{"formula": "BiLa2O6Sc", "sg": "Fm-3m", "xc": "MACE-MPA-0 (machine-learned potential)", "volume per atom [Å³/atom]": 15.4}
{"formula": "AlBi4CdSr2", "sg": "I-4m2", "case": "-4.5% biaxial strain in the (001) plane, other dimensions held", "xc": "CHGNet 0.3.0 (machine-learned potential)", "remark": "doubtful: it relaxed to a cell whose proportions differ from the given one's by over 8%", "strain-induced change in total energy [meV atom⁻¹]": 35.44, "direction-averaged in-plane stress σ_ip (positive for tension) [GPa]": -4.914}
{"formula": "Si2Sn", "sg": "C2/m", "xc": "PBEsol", "min. Sn–1NN distance [Å]": 2.564, "maximum first-shell bond length around tin [Å]": 2.762}
{"formula": "FeMnNiO4", "sg": "Imma", "case": "-0.8% uniaxial strain along [100]", "xc": "MACE-MPA-0 (machine-learned potential)", "volume per atom [Å³/atom]": 11.0}
{"formula": "ZrRu3C", "sg": "Pm-3m", "case": "+1.5% shear strain between [001] and [110]", "xc": "PET-OMAD-S (machine-learned potential)", "strain-induced change in total energy [meV atom⁻¹]": 1.401, "tangential stress [GPa]": 2.258}
{"formula": "COSc2", "sg": "R3m", "xc": "HSE06", "calculated electronic band gap [eV]": 1.87}
{"formula": "Co2Ni9Pt", "sg": "P4/mmm", "xc": "WC", "magnetization M [μB per atom]": 0.81}
{"formula": "S3SeSnTi", "case": "nanosheet", "xc": "PBEsol+SOC", "remark": "doubtful", "E_vac − E_F [eV]": 5.87}
{"formula": "GaAlSb2", "sg": "P-4m2", "xc": "MACE-MPA-0+D3(BJ) (machine-learned potential)", "Hill-averaged shear modulus G_H [GPa]": 26.13, "isotropic Young's modulus in the Voigt–Reuss–Hill (VRH) scheme [GPa]": 68.18, "elastic stiffness constant C11 [GPa]": 101.2, "elastic stiffness constant C12 [GPa]": 26.39, "elastic stiffness constant C13 [GPa]": 47.32, "elastic stiffness constant C33 [GPa]": 78.41}
{"formula": "Mn3Sn", "sg": "I4/mmm", "case": "+2.4% biaxial strain in the (001) plane", "xc": "PBEsol", "a-axis length [Å]": 3.956, "lattice constant c [Å]": 7.125, "D_calc [g/cc]": 8.446, "average nearest-neighbor distance ⟨d_NN⟩ [Å]": 2.662, "min. Sn–1NN distance [Å]": 2.662, "maximum first-shell bond length around tin [Å]": 2.797}
{"formula": "MoO6Re", "sg": "P4/mmm", "xc": "PBEsol", "volume per atom [Å³/atom]": 13.5}
{"formula": "ordered NaBr0.75Cl0.25", "sg": "Pm-3m", "xc": "SCAN", "calculated smallest valence-to-conduction band gap at the same k-point [eV]": 5.244}
{"formula": "B20 MnSi", "sg": "P2_13", "experiment": "saturation moment per atom = 0.2 μB (magnetization measurement)", "xc": "PBE", "magnetization M [μB per atom]": 0.48}
{"formula": "CdZnPt2F12", "sg": "P-1", "case": "-1.5% biaxial strain in the (001) plane", "xc": "PBE", "strain-induced change in total energy [meV atom⁻¹]": 1.160, "direction-averaged in-plane stress σ_ip (positive for tension) [GPa]": -0.705}
{"formula": "Ni3Sn2Bi2", "sg": "Cm", "case": "-2% biaxial strain in the (010) plane", "xc": "LDA", "strain-induced change in total energy [meV atom⁻¹]": 7.378, "direction-averaged in-plane stress σ_ip (positive for tension) [GPa]": -3.403}
{"formula": "half-Heusler TiCoSb", "sg": "F-43m", "case": "-1.2% uniaxial strain along [110]", "xc": "optB88-vdW", "volume per atom [Å³/atom]": 16.9}